Calculated properties

PbSnO2S in P4/mmm, #123 by PBE (remark: doubtful) -> mean density of states in a window of roughly ±0.2 eV centred on E_F 0.052 states/eV per atom